DFT results

Crystal; Symmetry; Case; Functional; Remark; Result
H abstraction from adsorbed BH2OC(CH3)(CHC(CH3)(O)), giving BHOC(CH3)(CHC(CH3)(O))* + H*, on Ru(10-15); -; -; r2SCAN+rVV10//rev-vdW-DF2; not checked against measurements; reaction energy for separately adsorbed reactants and products -0.36 eV
neutral Mg atom interacting with a neutral Ir atom in vacuum; -; lowest electronic state obtained, classical binary collision, repulsive part of the potential only, iridium on magnesium at rest, incident energy in the lab frame; scalar-relativistic r2SCAN; not checked against measurements; "stopping cross section due to elastic nuclear collisions at 891 eV 665 eV Å²; stopping cross section due to elastic nuclear collisions at 2673 eV 1230 eV Å²; stopping cross section due to elastic nuclear collisions at 8909 eV 2120 eV Å²; stopping cross section due to elastic nuclear collisions at 26726 eV 3200 eV Å²"
a-Si3N4 surface bearing 4.3 NH2 groups and 4.3 NH groups per nm²; -; "reaction [C2H3O2]* + HfCp2Me2 → Me* + [C2H3O2]Hf(C5H5)2Me (HfCp2Me2 = bis(cyclopentadienyl)dimethylhafnium) at a full inhibitor layer of acetic acid (bound by AcOH + NH2* → C2H3O2* + NH3; 4.3 per nm²), 1.16 nm² surface unit cell"; ωB97M-V//r2SCAN+rVV10; "not checked against measurements; its edge-sharing tetrahedra may be unusually reactive; one patch of a glass that a learned potential made; other bonds change too; the slab has a lower form"; "reaction energy to the adsorbed products, relative to the separated reactants -1.29 eV; reaction energy between isolated reactants and isolated products -0.69 eV"
Ga2 Li3; R-3m; r2SCAN lattice parameters and atomic positions; r2SCAN + Boltzmann transport with a constant mean free path; not checked against measurements; "three-axis-averaged transverse orbital Δρ/ρ(0) at Bℓ = 100 T nm (ℓ the mean free path) 0.86 %; three-axis-averaged transverse orbital Δρ/ρ(0) at Bℓ = 1000 T nm (ℓ the mean free path) 18 %; longitudinal orbital MR ratio [ρ(B) − ρ(0)]/ρ(0) at Bℓ = 100 T nm, three-axis mean 0.33 %; longitudinal orbital MR ratio [ρ(B) − ρ(0)]/ρ(0) at Bℓ = 1000 T nm, three-axis mean 13 %"
adsorbed BN on Si-terminated NbSi2(10-12); -; -; rev-vdW-DF2; this method missed its lab check; formation energy referenced to gas-phase BH3, NH3 and H2 -1.50 eV
Al(acac)Cl* + Cl* formation from Al(acac)Cl2* at the Al/Ir-terminated (110) facet of IrAl; -; acac: acetylacetonate; rev-vdW-DF2; this method missed its lab check; "E_a from the adsorbed reactant 0.35 eV; transition-state energy referenced to the vapor-phase reactant -1.46 eV"
bare W(110) surface; -; "reaction AlMe3 → AlMe2* + Me* (AlMe3 = trimethylaluminium) at a full inhibitor layer of butanethiol (bound by BuSH → C4H9* + S* + ½ H2; 2.7 per nm²), in-plane cell area 1.48 nm², pressure of the gas 10 Pa"; transition-state theory on rev-vdW-DF2//r2SCAN+rVV10; "not checked against measurements; from a constrained structure, not a true saddle; the inhibitors move aside, over an unknown barrier; the top may be a constrained point on the way into the layer; with estimated vibrations"; "E_a(from adsorbed state, 250 °C) in the Arrhenius rate law 1.16 eV; log10 of the rate constant from the adsorbed state in s⁻¹ at 250 °C 4.3; base-10 logarithm of the reverse rate coefficient in s⁻¹ at 250 °C 4.6; log10 of the gross forward rate per site in s⁻¹ at 250 °C, not corrected for the reverse reaction -2.4"
pair of neutral Co atoms in vacuum; -; for the lowest-energy unrestricted determinant found; scalar-relativistic r2SCAN; -; "⟨S²⟩ value at R = 1.2 Å 2.04; ⟨S²⟩ value at R = 1.3 Å 2.01; ⟨S²⟩ value at R = 1.4 Å 6.03; ⟨S²⟩ value at R = 1.5 Å 6.04; ⟨S²⟩ value at R = 1.6 Å 6.06; ⟨S²⟩ value at R = 1.8 Å 12.1"